According to r²SCAN, an In atom (bonded to 5 O; to 6 O without the defect; 2.42 Å from the defect) at an O vacancy (charge +2; the missing O was bonded to 1 In, 1 Ga and 2 Zn; nearest metals Ga at 2.0 Å, Zn at 2.1 Å, Zn at 2.2 Å, In at 2.4 Å and Ga at 3.5 Å) in amorphous InGaZnO4 (remark: such values missed their lab check, which had only other elements; a learned potential made the glass) has a QCC C_Q for In-115 of 249 MHz and a quadrupole asymmetry parameter η of 0.29.